Relaxed structures from a DFT study of Ti on C's site at the 30° Shockley partial in C (Fd-3m)

They can include metastable forms and reference structures, such as a clean host or a free molecule. Learned potentials proposed many of the starting structures, and made any amorphous part.

The defect in the dipole's cell (C575Ti, charge -2), relaxed in r2SCAN:
576
Lattice="13.4648 -12.3769 0.6472 12.7765 12.3769 -0.4994 0 0 10.0687" pbc="T T T"
C 7.863 4.353 -0.154
C 7.868 5.909 -0.162
C 10.814 3.853 -0.051
C 16.62 4.381 -0.081
C 16.613 5.911 -0.086
C 9.343 6.429 -0.088
C 18.057 6.428 -0.128
C 9.374 7.984 -0.052
C 9.401 1.784 -0.023
C 13.769 1.802 0.004
C 10.846 2.311 -0.017
C 15.205 2.322 -0.021
C 15.179 3.86 -0.048
C 12.269 4.368 -0.04
C 12.263 5.909 -0.042
C 13.718 6.421 -0.041
C 13.734 7.96 -0.02
C 10.857 8.488 -0.006
C 15.182 8.469 -0.034
C 15.211 10.009 0.006
C 8.115 -0.292 0.133
C 9.505 0.238 0.074
C 10.953 10.034 0.069
C 12.388 10.544 0.075
C 8.14 -1.855 0.205
C 18.373 -4.399 0.306
C 6.737 -3.944 0.313
C 6.737 -2.457 0.305
C 5.284 -4.432 0.376
C 19.862 -4.058 0.44
C 3.863 -1.861 0.476
C 3.893 -0.282 0.567
C 2.515 0.251 0.634
C 21.686 -1.669 0.722
C 2.633 1.815 0.748
C 25.908 -0.26 0.788
C 24.492 0.275 0.825
C 4.131 2.316 0.808
C 21.603 -0.191 0.911
C 4.16 3.86 0.865
C 21.676 2.391 0.999
C 21.683 3.91 1.011
C 5.643 4.355 0.981
C 20.238 1.894 1.11
C 8.61 3.84 1.147
C 18.788 4.405 1.106
C 18.783 5.926 1.105
C 7.141 6.417 1.076
C 6.03 -0.438 1.205
C 7.183 1.745 1.157
C 15.943 1.811 1.235
C 8.639 2.295 1.19
C 17.374 2.338 1.187
C 13.003 3.855 1.226
C 17.35 3.874 1.163
C 10.074 4.365 1.189
C 14.45 4.37 1.214
C 10.071 5.912 1.186
C 14.442 5.907 1.211
C 11.537 6.423 1.217
C 15.889 6.42 1.188
C 11.561 7.967 1.246
C 15.898 7.952 1.202
C 14.564 -0.255 1.318
C 18.909 -0.233 1.266
C 11.65 0.253 1.328
C 15.996 0.268 1.285
C 11.589 1.797 1.265
C 13.032 2.314 1.254
C 13.023 8.479 1.257
C 13.077 10.024 1.31
C 14.519 10.536 1.301
C 11.763 -10.535 1.399
C 13.214 -10.024 1.396
C 13.242 -8.483 1.433
C 14.701 -7.975 1.447
C 11.78 -4.377 1.447
C 13.221 -3.86 1.433
C 13.181 -2.317 1.398
C 17.611 -2.3 1.424
C 10.279 -1.816 1.414
C 14.616 -1.801 1.383
C 19.071 -1.76 1.411
C 10.221 -0.271 1.357
C 7.348 0.203 1.352
C 10.351 -7.959 1.474
C 10.351 -6.429 1.481
C 14.708 -6.431 1.462
C 11.795 -5.914 1.459
C 16.169 -5.922 1.489
C 16.161 -4.371 1.471
C 8.883 -3.885 1.495
C 17.628 -3.851 1.504
C 8.857 -2.346 1.463
C 20.236 0.418 1.459
C 19.118 -6.463 1.623
C 7.455 -5.94 1.559
C 7.45 -4.42 1.556
C 6.013 -1.911 1.553
C 20.609 -4.41 1.711
C 4.564 -3.919 1.662
C 4.581 -2.395 1.678
C 22.107 -3.866 1.833
C 4.744 0.213 1.8
C 22.208 -2.304 1.93
C 1.8 -0.27 1.879
C 0.384 0.261 1.918
C 23.689 -1.821 1.992
C 23.773 -0.246 2.076
C 22.394 0.308 2.136
C 4.868 1.765 2.063
C 22.405 1.866 2.213
C 6.387 2.247 2.307
C 6.386 3.821 2.292
C 19.503 3.93 2.349
C 20.959 4.421 2.292
C 18.095 1.843 2.441
C 19.507 2.443 2.353
C 7.864 4.348 2.371
C 16.623 4.38 2.435
C 7.865 5.903 2.36
C 16.614 5.911 2.431
C 9.336 6.431 2.43
C 18.06 6.427 2.389
C 18.125 0.282 2.493
C 9.392 1.782 2.498
C 13.773 1.801 2.52
C 10.842 2.309 2.503
C 15.21 2.321 2.494
C 10.812 3.853 2.468
C 15.182 3.859 2.468
C 12.268 4.368 2.478
C 12.262 5.909 2.477
C 13.718 6.421 2.478
C 9.353 7.987 2.457
C 13.735 7.961 2.499
C 10.836 8.489 2.509
C 15.187 8.472 2.484
C 15.226 10.015 2.523
C 13.921 -10.548 2.642
C 12.444 -1.805 2.644
C 16.827 -1.794 2.644
C 12.395 -0.26 2.592
C 16.726 -0.245 2.557
C 9.464 0.24 2.605
C 13.827 0.258 2.567
C 10.9 10.035 2.578
C 12.36 10.546 2.59
C 11.059 -10.006 2.684
C 15.391 -10.034 2.662
C 11.074 -8.473 2.714
C 15.424 -8.492 2.708
C 12.521 -7.964 2.702
C 12.525 -6.426 2.713
C 13.976 -5.914 2.713
C 9.612 -4.389 2.74
C 13.961 -4.373 2.699
C 11.048 -3.866 2.705
C 15.414 -3.858 2.704
C 11.014 -2.326 2.671
C 15.374 -2.315 2.656
C 8.117 -1.836 2.727
C 8.023 -0.301 2.662
C 16.898 -7.988 2.755
C 8.182 -6.441 2.795
C 16.908 -6.436 2.768
C 9.624 -5.92 2.752
C 18.38 -5.924 2.836
C 18.379 -4.359 2.809
C 6.718 -3.902 2.834
C 6.704 -2.356 2.826
C 19.865 -2.262 2.807
C 5.282 -4.424 2.894
C 19.864 -3.833 2.884
C 3.899 -1.86 2.992
C 21.429 -1.774 3.139
C 3.999 -0.301 3.072
C 2.562 0.247 3.133
C 20.276 0.422 3.158
C 25.888 -0.26 3.315
C 21.597 -0.219 3.337
C 2.646 1.812 3.26
C 4.137 2.31 3.32
C 24.468 0.272 3.353
C 4.164 3.862 3.379
C 20.257 1.895 3.532
C 21.681 2.396 3.497
C 21.685 3.913 3.524
C 5.645 4.359 3.495
C 18.788 4.407 3.632
C 18.783 5.927 3.63
C 7.121 6.449 3.57
C 18.961 -0.211 3.725
C 7.161 1.738 3.685
C 8.632 2.289 3.712
C 17.373 2.339 3.706
C 8.604 3.839 3.667
C 13.002 3.855 3.742
C 17.35 3.876 3.684
C 10.07 4.366 3.707
C 14.449 4.371 3.73
C 10.064 5.917 3.704
C 14.441 5.907 3.727
C 11.532 6.425 3.734
C 15.888 6.42 3.705
C 15.896 7.95 3.72
C 14.562 -0.255 3.836
C 11.652 0.253 3.835
C 15.994 0.265 3.804
C 11.59 1.797 3.779
C 15.942 1.81 3.753
C 13.032 2.315 3.769
C 11.548 7.969 3.76
C 13.015 8.479 3.771
C 13.064 10.024 3.817
C 14.516 10.537 3.809
C 11.755 -10.538 3.92
C 13.211 -10.025 3.916
C 13.22 -3.86 3.946
C 13.181 -2.318 3.908
C 17.588 -2.293 3.946
C 10.28 -1.816 3.924
C 14.618 -1.802 3.89
C 10.228 -0.27 3.864
C 7.27 0.201 3.938
C 13.24 -8.483 3.951
C 10.351 -7.958 3.99
C 14.7 -7.973 3.965
C 10.351 -6.428 3.998
C 14.707 -6.43 3.978
C 11.795 -5.914 3.975
C 16.17 -5.917 4.005
C 11.779 -4.377 3.962
C 16.157 -4.368 3.985
C 8.883 -3.885 4.005
C 17.624 -3.844 4.018
C 8.858 -2.346 3.974
C 19.075 -1.747 3.96
C 19.116 -6.449 4.136
C 7.455 -5.94 4.069
C 7.45 -4.42 4.063
C 20.59 -4.355 4.208
C 4.56 -3.922 4.184
C 4.572 -2.402 4.215
C 5.989 -1.907 4.164
C 22.078 -3.857 4.351
C 22.11 -2.308 4.433
C 1.808 -0.271 4.383
C 4.665 0.22 4.383
C 0.389 0.26 4.422
C 23.62 -1.813 4.485
C 5.974 -0.434 4.528
C 23.701 -0.249 4.6
C 4.846 1.776 4.592
C 22.253 0.295 4.655
C 22.356 1.852 4.726
C 6.379 2.261 4.827
C 6.381 3.83 4.808
C 20.96 4.412 4.808
C 18.112 1.831 4.95
C 19.536 2.341 4.868
C 19.521 3.888 4.863
C 7.856 4.361 4.882
C 16.619 4.384 4.95
C 7.851 5.93 4.87
C 16.612 5.913 4.946
C 9.326 6.442 4.947
C 18.057 6.429 4.905
C 18.203 0.298 5.004
C 9.4 1.782 5.011
C 13.767 1.802 5.034
C 10.845 2.312 5.017
C 15.204 2.323 5.008
C 10.813 3.855 4.983
C 15.178 3.861 4.983
C 12.268 4.369 4.994
C 12.26 5.91 4.992
C 13.717 6.421 4.993
C 9.334 7.999 4.981
C 13.73 7.96 5.013
C 10.823 8.494 5.022
C 15.181 8.469 5
C 15.211 10.01 5.038
C 16.794 -1.789 5.148
C 12.385 -0.26 5.106
C 16.748 -0.243 5.059
C 9.505 0.237 5.108
C 13.816 0.259 5.081
C 10.876 10.036 5.077
C 12.35 10.547 5.088
C 13.924 -10.549 5.154
C 11.038 -10.02 5.201
C 15.393 -10.036 5.176
C 11.064 -8.48 5.231
C 15.424 -8.493 5.222
C 12.516 -7.969 5.219
C 12.521 -6.429 5.229
C 13.972 -5.917 5.229
C 13.955 -4.374 5.212
C 11.045 -3.866 5.221
C 15.402 -3.858 5.215
C 11.009 -2.325 5.186
C 15.354 -2.311 5.158
C 8.14 -1.855 5.24
C 12.437 -1.805 5.156
C 8.115 -0.292 5.168
C 16.897 -7.989 5.27
C 8.179 -6.44 5.311
C 16.904 -6.437 5.284
C 9.622 -5.921 5.269
C 9.609 -4.388 5.257
C 18.361 -4.357 5.324
C 6.737 -3.944 5.347
C 6.737 -2.457 5.339
C 19.816 -2.24 5.35
C 18.374 -5.921 5.351
C 5.284 -4.432 5.411
C 19.839 -3.815 5.4
C 3.863 -1.861 5.509
C 3.893 -0.281 5.601
C 21.365 -1.761 5.706
C 2.515 0.251 5.667
C 25.891 -0.262 5.814
C 2.633 1.816 5.782
C 4.131 2.318 5.841
C 21.506 -0.221 5.936
C 24.469 0.268 5.855
C 4.159 3.864 5.898
C 21.666 2.385 6.032
C 21.679 3.908 6.044
C 5.641 4.362 6.012
C 20.227 1.894 6.147
C 18.787 4.408 6.139
C 18.783 5.927 6.139
C 7.11 6.462 6.089
C 6.03 -0.438 6.239
C 7.183 1.746 6.191
C 8.638 2.295 6.222
C 17.365 2.353 6.212
C 8.608 3.843 6.177
C 17.346 3.882 6.191
C 10.071 4.369 6.22
C 14.449 4.371 6.247
C 10.064 5.92 6.218
C 14.441 5.907 6.243
C 11.532 6.428 6.247
C 15.889 6.421 6.221
C 15.897 7.952 6.235
C 14.552 -0.252 6.341
C 18.862 -0.197 6.304
C 15.981 0.274 6.308
C 11.588 1.797 6.298
C 15.935 1.817 6.261
C 13.031 2.315 6.286
C 13.002 3.855 6.259
C 11.55 7.971 6.273
C 13.016 8.48 6.283
C 13.064 10.025 6.326
C 14.513 10.537 6.323
C 11.754 -10.541 6.43
C 13.209 -10.028 6.428
C 13.17 -2.317 6.419
C 17.509 -2.296 6.43
C 10.279 -1.816 6.447
C 14.597 -1.8 6.397
C 10.221 -0.272 6.391
C 7.348 0.203 6.386
C 11.649 0.253 6.36
C 13.238 -8.486 6.467
C 10.347 -7.962 6.508
C 14.697 -7.977 6.481
C 10.349 -6.43 6.514
C 14.702 -6.434 6.494
C 11.793 -5.916 6.492
C 16.16 -5.924 6.521
C 11.777 -4.378 6.479
C 16.138 -4.375 6.497
C 8.883 -3.885 6.529
C 13.216 -3.861 6.462
C 17.583 -3.852 6.524
C 8.857 -2.346 6.497
C 18.956 -1.76 6.452
C 20.207 0.415 6.509
C 7.455 -5.939 6.594
C 7.45 -4.42 6.591
C 6.014 -1.911 6.588
C 19.106 -6.447 6.654
C 20.567 -4.33 6.733
C 4.563 -3.919 6.695
C 4.582 -2.395 6.712
C 4.744 0.213 6.833
C 22.066 -3.841 6.89
C 1.796 -0.27 6.907
C 0.379 0.26 6.946
C 22.124 -2.296 7.003
C 23.64 -1.815 6.993
C 23.752 -0.251 7.099
C 4.867 1.765 7.096
C 22.369 0.292 7.16
C 22.393 1.857 7.236
C 6.386 2.248 7.339
C 6.384 3.824 7.321
C 20.957 4.42 7.326
C 19.498 2.443 7.389
C 19.501 3.93 7.384
C 7.861 4.353 7.391
C 7.86 5.912 7.375
C 18.059 6.428 7.423
C 18.075 0.339 7.505
C 9.392 1.782 7.531
C 18.073 1.868 7.46
C 10.843 2.31 7.535
C 15.206 2.323 7.527
C 10.812 3.853 7.5
C 15.18 3.861 7.502
C 12.268 4.369 7.51
C 16.621 4.382 7.469
C 12.261 5.91 7.508
C 16.613 5.912 7.465
C 9.334 6.437 7.461
C 13.718 6.422 7.509
C 9.35 7.997 7.499
C 13.733 7.963 7.528
C 10.841 8.493 7.537
C 15.186 8.472 7.515
C 12.392 -0.259 7.625
C 16.683 -0.227 7.579
C 9.465 0.24 7.639
C 13.822 0.26 7.6
C 13.77 1.803 7.553
C 10.921 10.037 7.593
C 15.222 10.015 7.551
C 12.369 10.546 7.6
C 13.918 -10.55 7.673
C 11.052 -10.013 7.714
C 15.387 -10.037 7.694
C 11.069 -8.477 7.746
C 15.42 -8.497 7.741
C 12.518 -7.968 7.735
C 12.521 -6.429 7.746
C 13.97 -5.918 7.747
C 13.951 -4.377 7.732
C 11.048 -3.867 7.739
C 15.393 -3.859 7.734
C 11.014 -2.326 7.705
C 15.317 -2.311 7.667
C 19.482 -2.289 7.732
C 12.442 -1.805 7.676
C 16.721 -1.789 7.653
C 8.023 -0.301 7.696
C 16.89 -7.994 7.788
C 8.181 -6.441 7.829
C 16.893 -6.448 7.802
C 9.624 -5.921 7.786
C 9.612 -4.39 7.775
C 18.321 -4.384 7.841
C 8.118 -1.836 7.762
C 18.352 -5.937 7.869
C 5.281 -4.423 7.929
C 6.718 -3.902 7.869
C 19.728 -3.791 7.872
C 6.704 -2.356 7.86
C 3.897 -1.86 8.023
C 3.998 -0.302 8.105
C 2.561 0.245 8.165
C 20.259 0.394 8.188
C 25.892 -0.26 8.338
C 2.644 1.809 8.293
C 21.689 -1.693 8.353
C 21.632 -0.211 8.41
C 24.474 0.273 8.381
C 4.136 2.308 8.353
C 4.16 3.857 8.412
C 21.676 2.389 8.53
C 5.642 4.355 8.526
C 20.247 1.88 8.566
C 21.683 3.908 8.556
C 7.131 6.426 8.584
C 18.856 -0.175 8.703
C 7.161 1.738 8.718
C 8.632 2.29 8.742
C 17.366 2.345 8.742
C 8.606 3.84 8.695
C 17.347 3.877 8.72
C 10.072 4.365 8.738
C 18.787 4.406 8.668
C 10.069 5.914 8.734
C 18.783 5.926 8.664
C 15.888 6.42 8.739
C 18.703 -1.635 8.756
C 15.98 0.272 8.842
C 11.591 1.797 8.813
C 15.936 1.814 8.791
C 13.032 2.315 8.804
C 13.003 3.855 8.776
C 14.449 4.37 8.764
C 14.441 5.907 8.761
C 11.536 6.425 8.765
C 11.559 7.969 8.791
C 15.895 7.95 8.754
C 13.022 8.479 8.802
C 13.072 10.023 8.847
C 14.518 10.536 8.84
C 11.756 -10.538 8.949
C 13.209 -10.026 8.948
C 13.176 -2.317 8.947
C 17.426 -2.27 8.948
C 14.606 -1.798 8.929
C 10.229 -0.27 8.899
C 14.554 -0.253 8.874
C 11.654 0.253 8.87
C 13.238 -8.485 8.985
C 10.35 -7.96 9.023
C 14.696 -7.977 8.999
C 10.35 -6.429 9.032
C 14.702 -6.434 9.013
C 11.794 -5.915 9.01
C 16.158 -5.926 9.041
C 11.779 -4.377 8.998
C 16.142 -4.375 9.025
C 8.884 -3.885 9.04
C 13.219 -3.86 8.984
C 8.859 -2.346 9.009
C 10.282 -1.816 8.959
C 7.27 0.202 8.971
C 7.455 -5.94 9.104
C 7.45 -4.421 9.098
C 17.587 -3.846 9.052
C 19.107 -6.459 9.165
C 4.559 -3.922 9.218
C 4.57 -2.402 9.248
C 5.987 -1.907 9.198
C 20.608 -4.424 9.284
C 22.134 -3.854 9.412
C 1.81 -0.272 9.415
C 4.663 0.219 9.417
C 22.35 -2.244 9.524
C 23.767 -1.817 9.546
C 0.393 0.259 9.455
C 5.973 -0.435 9.562
C 23.752 -0.239 9.638
C 4.846 1.775 9.626
Ti 20.157 -2.331 9.691
C 22.299 0.329 9.697
C 22.372 1.867 9.761
C 6.383 3.827 9.842
C 20.96 4.41 9.843
C 6.379 2.26 9.86
C 19.536 2.335 9.903
C 19.522 3.884 9.897
C 18.191 0.296 10.036
C 18.11 1.826 9.99
C 12.387 -0.26 10.145
C 16.742 -0.241 10.105
C 13.818 0.258 10.122
C 13.924 -10.551 10.188
C 11.046 -10.011 10.235
C 15.391 -10.039 10.209
C 11.012 -2.325 10.224
C 15.351 -2.31 10.22
C 12.442 -1.805 10.197
C 16.779 -1.784 10.205
C 11.069 -8.476 10.265
C 15.422 -8.498 10.257
C 12.519 -7.966 10.254
C 16.891 -7.998 10.304
C 16.897 -6.453 10.318
C 8.179 -6.441 10.346
C 12.523 -6.428 10.265
C 9.623 -5.922 10.303
C 13.973 -5.916 10.266
C 9.61 -4.389 10.292
C 13.958 -4.374 10.253
C 11.047 -3.866 10.258
C 15.406 -3.857 10.261
C 18.357 -5.948 10.384
